Crystal & Symmetry & Theory & Remark & Result \\
\hline
RhTe$_{4}$Zr & Pmn2$_{1}$ & r2SCAN+rVV10 & - & net magnetization 0.0 Bohr magnetons per atom \\
C$_{2}$MoTi & R$\bar{3}$m & r2SCAN & - & shear modulus 211 GPa; Young's modulus 516 GPa \\
AlTiNS2 & P3m1 & r2SCAN+rVV10 & - & ρ$_{calc}$ 3.31 g/cm^3; energy relative to competing phases 76 meV atom⁻¹; crystal binding energy relative to isolated atoms 5.43 eV/atom; DOS(E$_{F}$) 0.10 per eV per atom \\
CoHf$_{2}$LaN$_{4}$ & Pmma & r2SCAN & the magnetic order is undecided & maximum local magnetic moment 0.39 μB; magnetization 0.04 T; modulus of the electron spin polarization P(E$_{F}$) 60 %; energy gain of the FM state over the most stable alternative spin configuration 0.0 meV per magnetic atom \\
B$_{4}$CrMo & P3m1 & r2SCAN & - & maximum local magnetic moment 2.28 μB; magnetization 0.01 T; modulus of the electron spin polarization P(E$_{F}$) 19 %; energy gain of the FM state over the most stable alternative spin configuration -23 meV per magnetic atom \\
O$_{7}$W$_{2}$Y$_{2}$ & C2/m & r2SCAN+U & - & bulk elastic modulus 194 GPa \\
CuMnO$_{4}$Si & Pnma & r2SCAN+U & the magnetic order is undecided & net magnetization 0.6 Bohr magnetons per atom \\
MgSiAs2 & P3m1 & r2SCAN+rVV10 & - & formation energy per atom -0.2 eV/atom \\
C$_{3}$Ta$_{2}$W$_{2}$ & R$\bar{3}$m & r2SCAN & - & shear modulus 172.3 GPa; Young's modulus 439 GPa \\
ScAlTiO5 & P-1 & r2SCAN & - & net magnetization 0.0 Bohr magnetons per atom \\
(201) ordered V$_{3}$In$_{0.5}$Ga$_{0.5}$ surface & Pm$\bar{3}$ & r2SCAN & - & work function 4.0 eV \\
olivine LiMnO$_{4}$P & - & PBEsol+DMFT at 600 K, paramagnetic & - & largest instantaneous local magnetic moment along one axis from DMFT 4.89 μB; largest long-time local moment (z component, paramagnetic DMFT) 4.90 μB; paramagnetic bandgap E$_{g}$ calculated with DMFT 5.7 eV \\